Calculated properties

| formula | space group | case | method | strain energy [meV/atom] | mean in-plane stress σ∥ (positive = tensile) [GPa] |
|---|---|---|---|---|---|
| SiC | P63mc | -0.5% biaxial strain in the (0001) plane | Tersoff (force field) | 0.968 | -3.022 |